First-principles data

## gaseous IrF2, name: iridium difluoride
binary-encounter-Bethe (BEB) theory on G0W0 levels//ωB97X-D3(BJ) results
remark: not checked against measurements
k_ion (Maxwellian electrons, kBT = 2 eV): 1.8e-16 m³/s
k_ion (Maxwellian electrons, kBT = 3 eV): 1.5e-15 m³/s
k_ion (Maxwellian electrons, kBT = 5 eV): 1e-14 m³/s
k_ion (Maxwellian electrons, kBT = 10 eV): 5.3e-14 m³/s